Simulation summary

- antipolar Pbca phase of ZrO2 with 6.25% Si substitution on the cation sublattice, on a (111) polar-phase template at -2% epitaxial strain, in its own energetically favored orientation, one Zr30Si2O64 quasirandom configuration: HSE06 on r2SCAN+rVV10 geometries (remark: not checked against measurements) theoretical bandgap energy (counting any defect levels) 5.2 eV
- amorphous In-Ga-Zn oxide (In:Ga:Zn = 1:1:2), O atom (of a hydroxyl; neighbours Zn at 2.14 Å (which has 5 O), In at 2.18 Å (6 O), In at 2.37 Å (6 O); H at 0.967 Å; 0.97 Å from the defect) at interstitial H (charge +1; as a hydroxyl; nearest metals Zn at 2.5 Å, Zn at 2.6 Å, In at 2.7 Å, In at 2.8 Å and Ga at 2.9 Å), 1 eV broadening, energy scale calibrated to ZnO's measured peak: r2SCAN with half a core hole (remark: not checked against measurements; a learned potential made the glass; includes a lasting rearrangement of the glass) σ_peak (O K-edge absorption, 1st of 3 peaks) 1.14 Mb, oxygen K-edge photoabsorption cross section at peak 2 of 3 1.12 Mb, O K-edge absorption cross section at the 3rd of 3 peaks 0.54 Mb
- H3PO4-mediated Si–Ge bond hydrolysis in SiH2(GeH3)–GeH3 (SiGe cluster model) in water, 1 M etchant, +3 explicit H2O, direct reaction, no adduct formed: ωB97M-V/C-PCM//B3LYP-D4 (remark: this method missed its lab check) relative Gibbs energy of the pre-reactive complex (25 °C, separated reactants as zero) 35.1 kJ/mol, ΔG(TS1) vs. separated reactants (Si-O forms, Si-Ge breaks, 25 °C) 137.5 kJ/mol, TS2 free energy vs. free reactants (3 H transfers, 25 °C) 135.5 kJ/mol, ΔG of the product complex vs. separated reactants (25 °C) -16.6 kJ/mol
- Ni2Ga3 (P-3m1, trigonal): r2SCAN + Boltzmann transport with electron-phonon scattering (remark: this method missed its lab check on Hall coefficients for a constant mean free path) ordinary RH at 295 K (H ∥ a, low-field limit, negative if electron-like) 2.04 ×10⁻¹⁰ m³/C, ordinary weak-field Hall coefficient at 295 K with the field along the c axis (negative for electron-like carriers) 3.66 ×10⁻¹⁰ m³/C, orientation-averaged normal Hall coefficient at 295 K (low field, negative for n-type conduction) 2.58 ×10⁻¹⁰ m³/C, 295 K Hall mobility calculated from directional means (phonon scattering only) 38 cm² V⁻¹ s⁻¹
- interstitial Cl in amorphous In-Ga oxide (In:Ga = 3:1), at a site where it rests at charge -1 as a chloride ion, with Cl bonded to In at 2.56 Å, In at 2.63 Å, Fermi level at the conduction band minimum, against ½Cl2: HSE06 (remark: a learned potential made the glass; not checked against measurements; one site in one model) formation energy in charge state -1 0.12 eV
- clean (100) facet of TiN, ordered monolayer of the phosphonic acid C12H27O3P (R-PO(OH)2 → RPO3H* + ½ H2, R = dodecyl), 3.74 molecules/nm², 1 per cell: rev-vdW-DF2 (remark: this kind of calculation missed its lab check) d_SAM (top uncoated-surface atom to top adsorbate atom, excl. H) 12.6 Å
- aqueous cleavage of the Si-O bond of Si(C2H5)(OH)2-OSiH3 (a cluster model of a low-k film or a silane's monolayer) by acid hydrolysis with H3O⁺, 3 additional explicit water molecules, 1 M etchant, associative mechanism: ωB97M-V/SMD//B3LYP-D4 (remark: this method missed its lab check; the change with temperature is unreliable; probably too high, as the hydronium must stay beside the bond) overall free-energy barrier ΔG‡ (80 °C, largest climb from the reactants or any earlier minimum) 102.4 kJ/mol, log10 of the Eyring rate constant per bond (s⁻¹) at 80 °C and 1 M etchant -2.3, overall free-energy barrier ΔG‡ (160 °C, largest climb from the reactants or any earlier minimum) 118.9 kJ/mol, log10 of the Eyring rate constant per bond (s⁻¹) at 160 °C and 1 M etchant -1.4
- otherwise H-terminated Si(001)-2×1, band of the O-H stretch of OH bonded to Ge (one mode per cell) at the reacting site after the step H2O(g) → OH* + H* (at the two atoms of one dimer (bare Ge and bare Ge)), A_cell = 2.4 nm²: PBEsol (remark: not checked against measurements; the product may have lower forms; rough, from few k-points) IR intensity per cell summed over both in-plane directions 27 km/mol
- transition state in the aqueous oxidation of the Si-Si bond of SiH2(SiH3)-SiH3 (a cluster model of silicon) by H2O2 with H3O⁺, 3 further explicit waters, etchant at 1 mol/L, its parts already together, one-step oxidation; at this point: 2 Si-O bonds form, Si-Si breaks, O-O breaks and 2 H transfers: ωB97M-V/SMD//B3LYP-D4 (remark: probably too high, as this functional overestimates saddles with a long O-O bond) Wiberg bond index (WBI) for the Si-Si bond to the departing group 0.72, intrinsic atomic orbital (IAO) charge on the Si center 0.24 e, IAO charge on the leaving Si 0.58 e, Wiberg bond index (WBI) for the incipient Si–O bond 0.17
- MgO (Fm-3m, cubic), H–vacancy defect pair (H_i–V_Mg), most stable configuration of each charge state: HSE06 (remark: the supercell may bias an open shell's anisotropy; not checked against measurements) minimum dE_f/dε over defect orientations for biaxial tensile strain in the (001) plane, charge state 0 -84 meV/%, upper bound over defect orientations of the formation energy change per unit tensile biaxial strain in the (001) plane, defect charge 0 -3 meV/%, rate of change of the formation energy with uniaxial-stress tensile strain along [110], q = 0, lowest value over orientations -40 meV/%, highest slope of formation energy vs. tensile strain among defect orientations, uniaxial stress along [110], charge 0 -1 meV/%
- Cu2O(100) surface bearing 5.6 bridging OH groups per nm², representing the native oxide of copper, bis(ethylcyclopentadienyl)ruthenium adsorbed on a full inhibitor layer of acetic acid (bound by AcOH + OH* → C2H3O2* + H2O; 5.6 per nm²), less one molecule per cell,, slab cell with a surface area of 1.43 nm²: optB88-vdW//r2SCAN+rVV10 (remark: not checked against measurements) ΔE_ads for the molecularly adsorbed state (negative = stable) -0.93 eV
- a-SiC:H with 42 at.% H (modeled as Si40C44H60), reaction Si-C + HF → Si-F + H-C of one molecule with one Si-C bond, at one 1.95 Å bond picked as typical, with the attacked Si bonded to 1 H and 3 C, and the leaving C to 4 Si at angles of 108°, 109° and 110° to the bond, with the molecule beside it, before it reacts: r2SCAN+rVV10 (remark: the glass is a bond-switching model) net Bader charge of the silicon atom under attack 2.72 e, Bader charge on the leaving C atom -2.62 e, Bader charge of the fluorine from the molecule -0.77 e, transferred-H Bader charge 0.69 e